DFT results

We ran DFT (PBEsol) on Ba2YGaS5 (space group Cmc21) and found that its theoretical E<sub>g</sub> is 1.56 eV.
When cubic HgF<sub>2</sub> is calculated with LDA+U, the ν<sub>H</sub> is 0.417.
We ran r2SCAN meta-GGA on ZrTiPd<sub>2</sub>Si<sub>4</sub> (space group No. 6) and found that its mean density of states in a window of roughly ±0.2 eV centred on E<sub>F</sub> is 0.268 states/eV per atom.
When Pb3Hf2SnO9 (space group P3m1) is calculated with MACE-MPA-0 (machine-learned potential), the volume is 14.5 A^3/atom.
We ran DFT (PBEsol) on TiMo<sub>2</sub>SnSe<sub>8</sub> (space group No. 12) (-3% uniaxial strain along [001]) and found that its distance from tin to the furthest atom in its first coordination sphere is 2.737 Å and its mean transverse strain ε<sub>trans</sub> is 0.685 %.
We ran DFT (PBEsol) on a freestanding sheet of ZrS<sub>2</sub> (+4.8% uniaxial strain in its plane, at right angles to a shortest lattice vector, other dimensions held) and found that its min. optical phonon freq. at Γ (imag. as negative) is 139.6 cm-1.
When CaZrAl<sub>8</sub> (space group No. 12) is calculated with PET-OMat-S (machine-learned potential) (remark: without LO-TO splitting), the ω<sub>max</sub>(Γ) is 335 cm-1.
In experiments on ScN (Fm-3m), the density is 4.2 g/cm³. When h-ScN is calculated with DFT (PBE), the mass density is 3.620 g/cc, the average nearest-neighbour interatomic distance is 2.151 Å, the a is 3.725 Å, the unit cell dimension c is 4.501 Å and the mean bond length between the Sc site and its 4 nearest neighbours is 2.176 Å.
When AlGa<sub>3</sub>SbP<sub>3</sub> (space group No. 160) is calculated with DFT (PBEsol), the directional harmonic mean hole mass ⟨1/m<sub>h</sub>*⟩⁻¹ is 0.178 m_e, the G<sub>VRH</sub> is 43.67 GPa, the modulus of elasticity (Hill average) is 109.5 GPa, the elastic stiffness constant C<sub>11</sub> is 140.5 GPa and the elastic stiffness constant C<sub>12</sub> is 46.56 GPa.
We ran PET-OMAD-S+D3(BJ) (machine-learned potential) on K<sub>2</sub>Al<sub>2</sub>SSe<sub>3</sub> (space group No. 156) and found that its E<sub>form</sub> is -0.87 eV/atom.
When Mg4ZrN4 (space group P-43m) (+1.5% biaxial strain in the (001) plane, other dimensions held) is calculated with optB88-vdW, the directional harmonic mean hole mass ⟨1/m<sub>h</sub>*⟩⁻¹ is 1.206 m_e, the E<sub>strained</sub> − E<sub>unstrained</sub> is 5.527 meV per atom and the mean biaxial stress (tension positive) is 4.190 GPa.
When ordered W<sub>0.5</sub>Mo<sub>0.5</sub>S<sub>2</sub> (space group No. 187) (+1% biaxial strain in the (0001) plane) is calculated with PBE+D3(BJ), the E<sub>strained</sub> − E<sub>unstrained</sub> is 2.902 meV per atom and the mean biaxial stress (tension positive) is 2.830 GPa.